First-principles data

PBEsol on HSE06 geometries gives the Ga–Cu complex (Ga_Al–Cu_i) in α-Al2O3 (charge 0, spin 1/2, about C3 symmetry, nucleus: O with 3 Al at 1.80 to 1.90 Å and 1 Cu at 2.16 Å, 2.31 Å from the atom with the most spin, mean of 3 alike) (remark: this charge is never the stable one) an isotropic hyperfine interaction with the oxygen-17 nucleus of -135 MHz, an anisotropic ¹⁷O hyperfine coupling constant b (A∥ = a + 2b) of -16.6 MHz, a ¹⁷O quadrupole coupling constant of -1.77 MHz and a spin density integrated over the atom's Voronoi cell of 0.110 electrons.

DD-PBE0 on HSE06 geometries predicts that O on P's site next to Si on Ga's site in zinc-blende GaP (space group F-43m) (charge -1, spin 1/2, about C1 symmetry, nucleus: O with 1 Si at 1.60 Å and 1 Ga at 1.94 Å, part of the defect, 2.87 Å from the atom with the most spin) (remark: this charge is never the stable one; rough, as it's sensitive to the k-mesh) has an isotropic hyperfine interaction with the oxygen-17 nucleus of -8.97 MHz and an anisotropic ¹⁷O hyperfine coupling constant b (A∥ = a + 2b) of -2.90 MHz.

HSE06 predicts that Fe on Ga's site next to interstitial H in beta-Ga2O3 (space group C2/m) (charge 0, spin 2, on the Ga site with 6 O at a mean 2.00 Å, about C1 symmetry, nucleus: O with 2 Ga at 1.80 to 1.89 Å and 1 Fe at 2.06 Å, 2.06 Å from the atom with the most spin) has an isotropic hyperfine interaction with the oxygen-17 nucleus of -11.3 MHz, an anisotropic ¹⁷O hyperfine coupling constant b (A∥ = a + 2b) of -1.75 MHz, a ¹⁷O quadrupole coupling constant of -4.44 MHz, an asymmetry of the EFG tensor of 0.81, a spin density integrated over the atom's Voronoi cell of 0.046 electrons and a s-projected spin magnetization within the atom's PAW sphere of 0.005 electrons.

DD-PBE0 on HSE06 geometries predicts that a substitutional Ti impurity at the Zr site in monoclinic ZrO2 (space group P21/c, #14) (charge -1, spin 1/2, about C1 symmetry, nucleus: O with 2 Zr at 2.01 to 2.12 Å and 1 Ti at 2.05 Å, 2.05 Å from the atom with the most spin) has an isotropic hyperfine interaction with the oxygen-17 nucleus of 4.34 MHz, an anisotropic ¹⁷O hyperfine coupling constant b (A∥ = a + 2b) of -1.92 MHz, a ¹⁷O quadrupole coupling constant of 0.78 MHz and a spin density integrated over the atom's Voronoi cell of 0.016 electrons.

HSE06 gives the S–Ta complex (S_O–Ta_Hf) in baddeleyite-type HfO2 (charge 0, spin 1/2, on the O site with 3 Hf at a mean 2.08 Å, about C1 symmetry, nucleus: O with 1 Ta at 2.11 Å and 3 Hf at 2.15 to 2.24 Å, 2.11 Å from the atom with the most spin) an isotropic hyperfine interaction with the oxygen-17 nucleus of -0.52 MHz, an anisotropic ¹⁷O hyperfine coupling constant b (A∥ = a + 2b) of -3.05 MHz, a ¹⁷O quadrupole coupling constant of 0.96 MHz, an asymmetry of the EFG tensor of 0.53, a spin density integrated over the atom's Voronoi cell of 0.027 electrons and a PAW-sphere p spin population of the atom of 0.004 electrons.

r²SCAN on HSE06 geometries gives a substitutional Sb impurity at the Y site in cubic Y2O3 (charge -3, spin 1/2, on the Y site with 6 O at a mean 2.28 Å, about C2 symmetry, nucleus: O with 3 Y at 2.20 to 2.23 Å, 3.26 Å from the atom with the most spin, mean of 2 alike) (remark: this charge is never the stable one; in a test radical the isotropic part was over 25% off the all-electron value) an isotropic hyperfine interaction with the oxygen-17 nucleus of -14.4 MHz and an anisotropic ¹⁷O hyperfine coupling constant b (A∥ = a + 2b) of -3.59 MHz.

HSE06 predicts that a substitutional Au impurity at the Sn site in rutile SnO2 (charge -1, spin 1, about D2h symmetry, nucleus: O with 2 Sn at 2.02 Å and 1 Au at 2.13 Å, 2.13 Å from the atom with the most spin, mean of 2 alike) (remark: the ground state is unsure) has an isotropic hyperfine interaction with the oxygen-17 nucleus of -59.9 MHz, an anisotropic ¹⁷O hyperfine coupling constant b (A∥ = a + 2b) of -10.5 MHz, a ¹⁷O quadrupole coupling constant of 7.62 MHz, an asymmetry of the EFG tensor of 0.12, a spin density integrated over the atom's Voronoi cell of 0.127 electrons and a s-projected spin magnetization within the atom's PAW sphere of 0.014 electrons.

r²SCAN on HSE06 geometries predicts that a substitutional Rh impurity at the In site in bixbyite In2O3 (charge +2, spin 1, on the In site with 6 O at a mean 2.18 Å, about Ci symmetry, nucleus: O with 1 Rh at 1.87 Å and 3 In at 2.28 to 2.45 Å, 1.87 Å from the atom with the most spin, mean of 2 alike) (remark: in a test radical the isotropic part was over 25% off the all-electron value) has an isotropic hyperfine interaction with the oxygen-17 nucleus of -18.4 MHz and an anisotropic ¹⁷O hyperfine coupling constant b (A∥ = a + 2b) of 12.0 MHz.